Within DFT-HSE06, CuAuSeS3 (P21/m) is found to have a calculated minimum direct energy gap of 1.65 eV, a calculated band gap including spin-orbit coupling of 1.03 eV and a calculated smallest direct gap including spin–orbit coupling (SOC) of 1.70 eV.
Within DFT-r2SCAN, BaPt₂Ge₂ (barium platinum germanide) (C2/m, no. 12) is found to have a 400–700 nm absorption cross section per volume of a sphere in water in the small-particle limit of 17 μm²/μm³ and a 700–1350 nm absorption cross section per volume of a sphere in water in the small-particle limit of 5.5 μm²/μm³.
ZrCuGe (zirconium copper germanide) (Pnma, no. 62) was studied in DFT-r2SCAN, where its color coordinate L* equals 75, its redness (a*) equals 0.00, its b* equals 3 and its CIELAB chroma equals 3.
the Mg-Au-Al compound MgAu₂Al (P4/mmm, no. 123) was studied in DFT-r2SCAN, where its atomic volume equals 17 Å³/atom.